DFT results

* Rb2LaScS4 (P2/m, No. 10): r²SCAN formation energy -2.1 eV/atom
* Fe3Co4Ge (P4/mmm, No. 123): rev-vdW-DF2 (remark: doubtful: it includes the strain energy of another functional's geometry) formation energy -0.1 eV/atom
* ordered InSb0.5P0.5 (P-4m2, No. 115): GGA-PBEsol formation energy -0.1 eV/atom
* WPd3Cu2 (P4/mmm, No. 123): r2SCAN+SOC formation energy -0.1 eV/atom